In2O3:Pb (Ia-3, 6.25% of In sites, [Pb] = 1.9×10²¹ cm⁻³) (periodic array of neutral dopants, site beside 6 O, at the undoped r2SCAN lattice, site symmetry 2, no spin-orbit coupling) was studied in r²SCAN (remark: not checked against measurements; another form is close in energy, and other methods may prefer it; its carriers are neither clearly free nor bound), where its mean energy of the majority-spin Pb s level in the conduction band (above the valence band edge) equals 2.34 eV, its bottom of the majority-spin Pb s level in the conduction band (above the valence band edge) equals 2.14 eV, its top of the majority-spin Pb s level in the conduction band (above the valence band edge) equals 2.44 eV, its filling of the majority-spin Pb s level in the conduction band equals 49 % and its share on Pb of the majority-spin Pb s level in the conduction band equals 32 %.